DFT results

Crystal & Symmetry & System & Theory & Remark & Result \\
\hline
GaInZnO4 & R3m & zinc monovacancy (V_Zn), ordered model, charge -2, no free-carrier scattering, averaged over directions & HSE06 (partly with r2SCAN force constants) + T-matrix and Boltzmann transport & the same calculation in r2SCAN missed its lab check on dopants that give free carriers; the defect's scattering is probably a little low; the real, disordered material conducts heat much less well; a lower structure may have been missed; this charge state may not be the stable one & lattice contribution to the thermal conductivity at 300 K with 1 × 10¹⁷ defects per cm³ 25.4 W/(m K); phonon thermal conductivity at 300 K and a defect density of 1 × 10¹⁸ cm⁻³ 25.3 W/(m K); lattice heat conductivity for 1 × 10¹⁹ defects per cubic centimeter at 300 K 24.3 W/(m K); lattice contribution to the thermal conductivity at 300 K with 1 × 10²⁰ defects per cm³ 19.0 W/(m K); phonon thermal conductivity at 300 K and a defect density of 1 × 10²¹ cm⁻³ 9.72 W/(m K) \\
amorphous 1:1:4 indium-gallium-zinc oxide & - & O atom (bonded to 1 In, 1 Ga and 2 Zn; 3.96 Å from the defect) at interstitial H (charge -1; as a hydroxyl; nearest metals Zn at 2.4 Å, Zn at 2.4 Å, Ga at 3.1 Å, In at 3.4 Å and Ga at 3.4 Å) & r2SCAN & such values missed their lab check; a learned potential made the glass; metals trap two of the electrons, and in HSE06 such forms are almost never as stable as charge +1; the sign means little, as η is near 1 & ¹⁷O C_Q -1.71 MHz; quadrupolar asymmetry 0.99 \\
gaseous Si(NMe2)(OEt) & - & name: (dimethylamido)(ethoxo)silicon & ωB97M-V//ωB97X-D3(BJ) & - & spin degeneracy of the electronic ground state 1 \\
Gd substituting for Zr at the 180° domain wall on (010) in ferroelectric orthorhombic (Pca2_1) ZrO2 & - & with the tetragonal pattern reversed and the polar layers in register, which is locally Pbca, charge -1, defect at (0, 0, 0) of the non-polar parent's cell, one defect per 54 Å² of wall, wall moving with oxygen crossing the cation plane & HSE06 on r2SCAN+rVV10 geometries & not checked against measurements; uncorrected for its images' field, which can attract the wall & energy barrier for the domain wall to step through the defect in the easier direction 0.851 eV; Ea for the wall step through the defect, harder direction 0.882 eV; overall activation energy for the domain wall to cross the defect, easier direction 0.851 eV; highest overall energy barrier for domain-wall motion past the defect in the harder direction 0.882 eV \\
Br atom loss from gaseous SbBr2 to form SbBr & - & - & r2SCAN-D4//ωB97X-D3(BJ) & not checked against measurements & bond dissociation energy D_0 2.75 eV \\
first-order saddle point on the gas-phase protolysis pathway from WOCl4 + N2H4 to WO(NH2NH)Cl3 + HCl & - & singlet path & ωB97X-D3(BJ) & - & imaginary frequency magnitude 701 cm-1; net charge of the first reactant fragment from Hirshfeld population analysis -0.40 e \\
interstitial O near the a-HfO2/a-In3GaZn2O8 interface & - & 1.0 Å into the amorphous HfO2 from interface 1, bonded to 1 In + 2 O at charge +2, bonded to 1 Hf + 1 In + 1 Zn at charge -2 & TASK & one site in one model; shallow levels aren't counted & stable charge state at the a-In3GaZn2O8 VBM 1 e; q(EF = E_CBM), a-In3GaZn2O8 -2 e \\
bare Ru(0001) surface & - & Ru atom (in C5H5Ru; bonded to 5 C, and to 3 Ru of the surface) of the adsorbed product of the step RuCp2 → Ru(C5H5)* + C5H5*, coverage 0.99 per nm² & RPBE ΔSCF on r2SCAN+rVV10 geometries & not checked against measurements; the product may have lower forms; less sure for a transition metal in a compound & core-level Ru 3d5/2 binding-energy shift (relative to Ru bonded to 10 C in gaseous RuCp2, after adding the adsorbate-free surface's work function) -1.00 eV \\
Mo(110) with one threefold-site O atom per two top-layer Mo atoms (2×1 periodicity) & - & surface Mo atom (bonded to 10 Mo, and to Cl and Hf of the adsorbate; 1.1 Å below the adsorbate-free surface's top heavy atom) beside the adsorbed product of the step HfCl4 → HfCl3* + Cl*, coverage 0.89 per nm² & r2SCAN ΔSCF on r2SCAN+rVV10 geometries & its lab check passed, but had no case like this; the product may have lower forms & binding energy Eb of the molybdenum 3d5/2 level with respect to the Fermi energy after calibration to one experimental line 227.74 eV; Mo 3d5/2 binding energy shift relative to the substrate peak -0.15 eV; ΔBE_initial(Mo 3d5/2) vs. substrate peak -0.03 eV; ΔBE_final(Mo 3d5/2) vs. substrate peak -0.12 eV \\
4H-SiC with SiO2 films on its polar faces & - & C atom (bonded to 1 O at 1.49 Å and 3 Si at 1.86 to 1.95 Å; 0.7 Å into the 4H-SiC from the interface at the C face (000-1) of 4H-SiC) in a stack & HSE06 ΔSCF & atoms' shifts narrowly missed their lab check; one small model of the interface & ΔBE(C 1s) vs. the 4H-SiC interior mean 1.72 eV \\
NbSi2 & P6_222 & off-center O on the Si site & PBEsol + defect scattering theory & not checked against measurements & direction-averaged residual resistivity per atomic percent in the dilute limit 68.6 μΩ cm per at.% \\
amorphous Si40C44H60 (SiC:H, [H] = 42 at.%) & - & reaction Si-H + NH3 → Si-NH2 + H2 of one molecule with one Si-H bond, at one 1.49 Å bond picked as typical, with the attacked Si bonded to 1 H, 2 C and 1 Si, and the leaving H to 1 Si & r2SCAN+rVV10 & this method missed its lab check on reaction energies; the glass is a bond-switching model & reaction energy ΔE (from the isolated molecule and bare glass, byproduct released as gas, negative if favorable) -0.20 eV \\
CH3CHC adspecies on the Si termination of Mo3Si(110) & - & - & optB88-vdW//rev-vdW-DF2 & the same calculation in rev-vdW-DF2 missed its lab check & formation energy w.r.t. CH4(g) + H2(g) 2.58 eV \\
shorted parallel-plate capacitor made of (0001)-oriented WZ ZnO and (111)-oriented, nitrogen-terminated NbN electrodes & - & 8 cation planes thick, rock-salt NbN strained to fit the film, abrupt single-domain model & r2SCAN+rVV10 & not checked against measurements; an electrode reconstructed; sensitive to the k-mesh; carriers spilled into the film in r2SCAN+rVV10, so barriers and fields reflect a pinned band edge, not the interface & out-of-plane electric field in the film (negative when opposite to the polarization) 3.0 MV/cm \\
clean TiN(100) & - & reaction BuSH → SBu* + H* (by S-H scission, with the H going to the surface's N; BuSH = butanethiol), 1.16 nm² cell, gas at 10 Pa & transition-state theory on r2SCAN+rVV10 & this method missed its lab check on sticking probabilities; with estimated vibrations & log10 of the frequency factor for reaction of the adsorbed molecule in s⁻¹ at 250 °C 13.4; log10 of the first-order rate constant for reaction of the adsorbed species, in s⁻¹, at 250 °C 11.8 \\
*CH3NC(CH3)NCH → *CH2NC(CH3)NCH + *H on the Al/Co-terminated CoAl(110) facet & - & - & rev-vdW-DF2 & not checked against measurements & ΔE_rxn (species adsorbed separately) -0.18 eV \\
OH-terminated a-MoO3 (4.1 OH/nm²) as a model for molybdenum native oxide & - & reaction Si(nPr)(OMe)3 → Si(nPr)(OMe)2* + OMe* (Si(nPr)(OMe)3 = trimethoxy(propyl)silane), 1.46 nm² cell & HSE06-D3(BJ)//r2SCAN+rVV10 & r2SCAN+rVV10 missed its lab check on barriers; from a constrained structure, not a true saddle; one patch of a glass that a learned potential made & Ea from the adsorbed state 0.90 eV; ETS relative to the separated reactants -0.19 eV \\
gaseous OsBr2⁻ & - & anion of: osmium dibromide & ωB97M-V//ωB97X-D3(BJ) & - & spin degeneracy of the electronic ground state 4 \\
W-doped β-Ga2O3 (C2/m, 1.67% of Ga sites substituted, 6.3×10²⁰ cm⁻³) & - & periodic array of neutral dopants, site beside 6 O, at the undoped r2SCAN lattice, site symmetry m, no spin-orbit coupling & r2SCAN & not checked against measurements; dopant states pin the Fermi level, so the carrier count is an estimate & calculated mean energy of the majority-spin W d level in the gap (above the valence band edge) 2.82 eV; calculated bottom of the majority-spin W d level in the gap (above the valence band edge) 2.80 eV; calculated top of the majority-spin W d level in the gap (above the valence band edge) 2.82 eV; filling of the majority-spin W d level in the gap 100 %; share on W of the majority-spin W d level in the gap 79 % \\
Zn(OAc)⁺ → Zn⁺ + OAc (gas phase) & - & - & ωB97M-V//ωB97X-D3(BJ) & not checked against measurements & reaction energy for dissociation at 0 K 3.58 eV \\
anatase cell of 8 TiO2 units with 7 of its titanium atoms replaced by germanium & - & one quasi-random cell, stress-free, space group P-42m, the ideal anatase cell's axes a ≤ b & PBEsol & not checked against measurements & lattice parameter a 3.722 Å; b-axis lattice constant 3.722 Å; lattice parameter c 9.208 Å; Vf.u. 31.89 Å^3 \\
alpha-quartz SiO2 & - & chromium-on-silicon substitution (Cr_Si), charge -1, spin 3/2, about C2 symmetry, nucleus: O with 2 Si at 1.60 to 1.63 Å, 3.62 Å from the atom with the most spin, mean of 2 alike & DD-PBE0 on HSE06 geometries & - & ¹⁷O isotropic hyperfine coupling constant -0.54 MHz; ¹⁷O anisotropic HFCC A_aniso (A∥ = A_iso + 2A_aniso) -0.23 MHz; e²qQ/h for ¹⁷O -5.68 MHz; spin density integrated over the atom's Voronoi cell 0.001 electrons \\
*CH2CHCH → *CH2CHC + *H on the Co/Si-terminated CoSi(100) facet & - & - & harmonic transition-state theory on r2SCAN+rVV10//rev-vdW-DF2 & the same calculation in rev-vdW-DF2 missed its lab check on barriers; the slab's lower magnetic state isn't used & log₁₀ of the forward rate constant kf (s⁻¹) at 200 °C 4.2; log₁₀ of the forward rate constant kf (s⁻¹) at 300 °C 5.8; log₁₀ of the forward rate constant kf (s⁻¹) at 400 °C 6.9; 300 °C reverse rate constant per site at unit coverages, log10(k/s⁻¹) 8.6 \\
4H-SiC:Sb (P63mc, 0.781% of Si sites, [Sb] = 3.8×10²⁰ cm⁻³) & - & periodic array of neutral dopants, site beside 4 C (hexagonal), at the undoped r2SCAN lattice, site symmetry 3m, no spin-orbit coupling & LAK on r2SCAN geometries & not checked against measurements; another form is close in energy, and other methods may prefer it & dopant scattering strength for electrons 0.00 eV from the band edge at scattering vector 1.18 Å⁻¹, as rms matrix element times cell volume 6 eV Å³ \\
CH3C(CH2)O on Cu(111) & - & - & RPBE//rev-vdW-DF2 & the same calculation in rev-vdW-DF2 missed its lab check & ΔEf (vs. CH4(g), H2O(g), H2(g)) 4.32 eV \\
cobalt cluster (n = 5) on a bare GaN(10-10) substrate & - & lowest form found, unreacted with the surface & rev-vdW-DF2 & the same calculation in r2SCAN+rVV10 missed its lab check; its magnetic state differs between methods & binding energy per atom relative to isolated adatoms (positive = bound) 1.20 eV; reaction energy for cluster(N) → cluster(N−1) + isolated adatom, all adsorbed 1.67 eV; energy per atom relative to the bulk metal 1.42 eV; Eb = (E_slab + n E_atom − E_cluster/slab)/n 3.75 eV; energy required to break up into separate 3- and 2-atom clusters on the surface 0.94 eV \\
product complex of the gas-phase reaction Hf(N(CH3)2)3Cp + HOSiH2OSiH2OH → Hf(OSiH2OSiH2OH)(N(CH3)2)3 + CpH & - & singlet; second reactant: a molecular model of a pair of neighbouring silanols; surface modeled: silica & PBE0-D3(BJ)//ωB97X-D3(BJ) & not checked against measurements & 298 K enthalpy referenced to the isolated reactants -75.3 kJ mol⁻¹ \\
SiH2(NEt2)2 adsorbed on bare monoclinic ZrO2(-111) & - & coverage 0.75 per nm², intact & r2SCAN+rVV10 & - & Bader charge on the adsorbate (net, positive for electron loss) 0.19 e; vacuum level shift ΔE_vac due to adsorption -0.54 eV \\
4H-SiC & P6_3mc & titanium-on-silicon substitution (Ti_Si), on the quasi-cubic site of Si, net spin 0 μB at charge 0 and 1 μB at charge -1 & DD-r2SCAN & such barriers missed their lab check, and real ones can be far lower & classical electron-capture energy barrier from the crossing of the configuration-coordinate curves, initial charge 0 0.00 eV; Marcus electron-capture barrier, q = 0 0.00 eV \\
lutetium-doped wurtzite GaN (16.7% of cation sites) & - & (0001) film at -3% biaxial strain, one quasi-random Ga40Lu8N48 cell & r2SCAN+rVV10 & - & effective number of nearest neighbors of Ga 4.0; average bond length of Ga 1.932 Å; effective number of nearest neighbors of Lu 4.0; average bond length of Lu 2.129 Å; effective number of nearest neighbors of N 3.8; average bond length of N 1.950 Å \\
BAs & F-43m & substitutional Sn solute on the B site at a coherent (111) twin boundary, a rotation twin, charge +1 & r2SCAN (VASP) & not checked against measurements; uncertain by about 0.005 eV from the potential step across the fault & dopant segregation energy at the site closest to the fault plane, taken from the side of the polar fault with the lower dopant energy, negative values meaning segregation is favored -0.139 eV \\
clean cobalt (0001) surface & - & ordered monolayer of the phosphonic acid C8H19O3P (R-PO(OH)2 → RPO3* + H2, R = octyl), 3.81 molecules per nm², 1 per cell & r2SCAN+rVV10 on rev-vdW-DF2 geometries & this kind of calculation missed its lab check; such changes were mostly too negative & work-function modification Δϕ due to the coating -0.81 eV \\